DFT results

[r²SCAN with HSE06 band edges] interface between α-FeSi₂ and InAs(001) (remark: this method failed a lab check: a barrier's change between two contacts on one III–V crystal; this method failed a lab check: a barrier's change between two nitrides or other such compounds on Si or Ge): barrier height ΦBn = -0.43 eV, barrier height ΦBp = 0.68 eV
[dielectric-dependent PBE0] Hf₀.₆Y₀.₄O₁.₈/Si interface (remark: a learned potential made the glass; this method failed its lab check): theoretical forbidden gap width of the dielectric = 6.223 eV